compound, space group, system, method, binding energy relative to the Fermi level [eV], core-level shift [eV], initial-state core-level shift [eV], final-state contribution to the core-level shift [eV]
CrGe, P213, "Cr 2p core level, reference: chromium, in space group 229", r2SCAN, 573.43, -0.83, -0.86, 0.03